First-principles data

bimolecular oxidative-addition reaction between Ru(CH2CHCH2)2(g) and SiH2Cl2(g) producing RuH(CH2CHCH2)2(SiHCl2)(g) / PBE0-D3(BJ)//ωB97X-D3(BJ) (remark: the same calculation in ωB97M-V missed its lab check on transition metals' reaction enthalpies) / reaction enthalpy at 298 K -188.4 kJ/mol
amorphous In-Ga-Zn oxide (In:Ga:Zn = 3:1:1), Zn atom (bonded to 5 O at 1.91 to 2.37 Å), defect-free, quenched sample 3 / r2SCAN (remark: such values missed their lab check; a learned potential made the glass) / quadrupole coupling C_Q of ⁶⁷Zn 43.5 MHz / field-gradient asymmetry η 0.38
aqueous [Ta(C2H3O2)(OH)4(H2O)] complex, octahedral, singlet, ligand bound by 1 carboxyl O; ligand, in any protonation state: acetate / ωB97M-V/SMD//B3LYP-D4 with no outer waters / intrinsic atomic orbital charge on Ta 1.99 e / intrinsic atomic orbital charge on the acetate ligand -0.54 e / mean intrinsic atomic orbital charge per hydroxide ligand -0.39 e / intrinsic atomic orbital charge on the water ligand 0.09 e / intrinsic atomic orbital charge on the most positive H 0.430 e
HfO2(-111) (monoclinic, hydroxylated, 2.3 terminal OH nm⁻² + 2.3 bridging OH nm⁻²), C atom (bonded to H, 2 C and Ru, and to Hf of the surface) of intact adsorbed RuCp2, coverage 0.76 per nm² / PBEsol ΔSCF on r2SCAN+rVV10 geometries (remark: its lab check passed, but had no case like this) / core-level C 1s binding energy (from the vacuum level of the adsorbate-free surface, calibrated to one measured line) 289.77 eV
interstitial O in a stack with an a-Al2O3 dielectric and Mo(110) top and bottom electrodes, 1.3 Å from the electrode's outer plane at interface 2, 8.9×10¹³ per cm² / HSE06 (remark: one site in one model) / number of Bader electrons that the electrode gains from the defect -1.01 / Bader charge of the O atom -1.30 e
removal of one chlorine atom from an isolated TaCl5(PH3) molecule to leave TaCl4(PH3) / r2SCAN-D4//ωB97X-D3(BJ) (remark: not checked against measurements) / bond dissociation energy at 0 K 3.79 eV
the third transition state in the aqueous cleavage of the Si-N bond of Si(NH2)2(OH)-NHSiH3 (a cluster model of silicon nitride) by HCl, 3 further explicit waters, etchant at 1 mol/L, its parts already together, associative path; at this point: Si-Cl forms / B3LYP-D4/C-PCM / Si-N distance (bond to the leaving group) 2.033 Å / magnitude of the imaginary frequency 72 cm-1 / Si-Cl distance (forming bond) 2.770 Å / angle between the forming bond and the bond to the leaving group 81 degrees
amorphous Ta2O5 with 4.7 OH per nm², reaction C3H9OSi* + H2 → C3H10OSi + H* at a full inhibitor layer of (dimethylamino)trimethylsilane (bound by SiMe3(NMe2) + H* → SiC3H9* + C2H7N; 3.9 per nm²), 1.27 nm² cell / rev-vdW-DF2//r2SCAN+rVV10 (remark: r2SCAN+rVV10 missed its lab check on layers' densities and losses; one patch of a glass that a learned potential made; the slab has a lower form) / activation barrier (from the adsorbed state) 1.62 eV / transition-state energy (relative to the separated reactants) 1.55 eV / reaction energy (from the separated reactants to the adsorbed products) 1.52 eV / reaction energy (from the separated reactants to the separated products) 1.90 eV / reaction energy (from the separated reactants to the separated products, with the surface annealed) 1.38 eV / desorption energy of the gaseous product 0.37 eV
amorphous InGaZnO4, O atom (bonded to 1 Ga and 3 Zn; to 1 Ga and 2 Zn without the defect; 3.44 Å from the defect) at interstitial H (charge -1; as a hydroxyl; nearest metals Zn at 2.4 Å, Zn at 2.5 Å, Zn at 2.6 Å, In at 2.6 Å and Ga at 2.8 Å) / HSE06 on r2SCAN geometries (remark: such values missed their lab check; a learned potential made the glass; it may ionize in a larger cell; metals trap two of the electrons, and in HSE06 such forms are almost never as stable as charge +1) / quadrupole coupling C_Q of ¹⁷O -3.93 MHz
gas-phase reaction TaCl4(NHiPr) → TaHCl4 + HN=CMe2 / ωB97M(2)//PBE0-D3(BJ) (remark: not checked against measurements) / reaction enthalpy at 298 K 201.6 kJ/mol
gas-phase reaction Zn(OEt)2 + H2S → Zn(OEt)(SH) + EtOH / transition-state theory on CCSD(T)//PBE0-D3(BJ) (remark: not checked against measurements; the reactants first form a complex; the barrier from the reactants' complex may be much higher) / log10 of the rate per molecule in s⁻¹ under 100 Pa of the co-reactant (200 °C) 4.0 / log10 of the rate per molecule in s⁻¹ under 100 Pa of the co-reactant (300 °C) 3.7 / log10 of the rate per molecule in s⁻¹ under 100 Pa of the co-reactant (400 °C) 3.5
bare Ru(0001), reaction Hf(MeCp)2Me(OMe) → C14H19HfO* + H* (by C-H scission; Hf(MeCp)2Me(OMe) = methoxo(methyl)bis(methylcyclopentadienyl)hafnium) at a full inhibitor layer of aniline (bound by aniline → C6H6N* + ½ H2; 1.9 per nm²), less one molecule per cell,, 1.57 nm² cell, gas at 10 Pa / transition-state theory on rev-vdW-DF2//r2SCAN+rVV10 (remark: not checked against measurements; an unconfirmed saddle; other bonds change too; with estimated vibrations) / Arrhenius activation energy of the reaction from the adsorbed state (250 °C) 0.24 eV / log10 of the rate constant of the reaction from the adsorbed state in s⁻¹ (250 °C) 10.8 / log10 of the reverse rate constant in s⁻¹ (250 °C) 5.6 / log10 of the reaction probability per collision (250 °C) 0.0